Simulation summary

Co3NiSi8 (Cmmm) | BLYP (remark: doubtful: it includes the strain energy of another functional's geometry) | ΔEf: -0.14 eV/atom
trigonal B2NP (P3m1, No. 156) | PBE+D3(BJ) | lattice constant a: 2.598 Å | cell parameter along the c axis: 14.37 Å | theoretical density: 2.635 g/cm³ | average nearest-neighbor distance: 1.715 Å
rhombohedral Fe3Co4 (R-3m, No. 166), uniaxial strain ε = +2.4% along [11-20] | MEAM (force field) | strain-induced change in total energy: 3.967 meV/atom | axial stress under uniaxial loading (tensile positive): 3.281 GPa
tetragonal BAlP2 (P-4m2, No. 115) | LDA | stiffness matrix element C33: 241.5 GPa | stiffness matrix element C44: 90.72 GPa
tetragonal Ba2ZrPbO6 (P4/mmm, No. 123), -0.5% isotropic strain within the (110) plane | PET-OMat-S (machine-learned potential) | atomic volume: 15.7 Å^3/atom
rhombohedral NaInCl4 (R-3m, No. 166) | PBEsol | atomic volume: 23.7 Å^3/atom
tetragonal BaCaLuAsO6 (P4_2/mmc, No. 131) | PBE | lattice constant a: 5.710 Å | cell parameter along the c axis: 8.047 Å | theoretical density: 6.623 g/cm³ | average nearest-neighbor distance: 2.093 Å | shortest As–neighbor distance in the first coordination shell: 1.865 Å | largest As–ligand distance in the first coordination shell: 1.874 Å
tetragonal La3Ti2N3O4 (I-4m2, No. 119), uniaxial strain ε = -1.5% along [001] | PBEsol0 | calculated Eg: 2.85 eV